{"compound": "Hf-on-Ti substitution at the (101) wall between head-to-tail 90° domains in tetragonal PbTiO3", "system": "defect charge 0, position (0.5, 0.5, 0.5) in the cell of the nonpolar reference structure, wall area per defect 89 Å²", "method": "r2SCAN+rVV10", "remark": "not checked against measurements", "binding energy between defect and domain wall, Eb > 0 for attraction [eV]": 0.128, "unsigned energy difference of the defect between the two domains [eV]": 0.000}